Computed values

GGA-PBEsol predicts that YScTa2O8 (P2) has a formation energy of -3.27 eV per atom.
GGA-PBEsol gives monoclinic In3Al2GaP3As3 (Cm, #8) a formation energy of -0.31 eV per atom.
LDA predicts that monoclinic Li2ScBiS4 (C2/m, #12) (remark: doubtful: it includes the strain energy of another functional's geometry) has a formation energy of -1.46 eV per atom.
LDA gives a two-dimensional (2D) nanosheet of monoclinic WMoO4 (Cm, #8) (1 ML) (remark: doubtful: it includes the strain energy of another functional's geometry) a formation energy of -2.26 eV per atom.
PET-OMAD-S (machine-learned potential) gives rhombohedral SnBiSbTe4 (R3m, #160) (remark: doubtful: it includes the strain energy of another functional's geometry) a formation energy of -0.21 eV per atom.
r²SCAN gives monoclinic Ti2GeO6 (C2, #5) a formation energy of -2.74 eV per atom.
r²SCAN+rVV10 gives In4Ga4As6SbP (Pm) (remark: doubtful: it includes the strain energy of another functional's geometry) a formation energy of -0.32 eV per atom.
PET-OMat-S (machine-learned potential) predicts that Ni4SiGe3 (Pm) has a formation energy of -0.33 eV per atom.
GGA-PBEsol gives trigonal Cu2Al3 (P-3m1, #164) a formation energy of -0.17 eV per atom.
PET-MAD-S 1.6 (machine-learned potential) predicts that hexagonal Hf3Rh3SiGe2 (P-6, #174) has a formation energy of -0.99 eV per atom.
LDA gives CdMgZn4Se6 (P3m1) a formation energy of -0.72 eV per atom.
LDA predicts that triclinic TaW2MoS8 (P1, #1) (remark: doubtful: it includes the strain energy of another functional's geometry) has a formation energy of -1.11 eV per atom.
GGA-PBEsol predicts that trigonal BaSr2Sn3O9 (P-3m1, #164) has a formation energy of -2.13 eV per atom.
r²SCAN predicts that monoclinic BaCdOSe (Pm, #6) has a formation energy of -1.74 eV per atom.
r²SCAN+rVV10 predicts that a sheet of GeSb2SeTe3 (R3m) (1 layer) (remark: doubtful: it includes the strain energy of another functional's geometry) has a formation energy of -0.08 eV per atom.
MACE-MPA-0 (machine-learned potential) predicts that Li3TlTe3 (Pm-3m) has a formation energy of -0.55 eV per atom.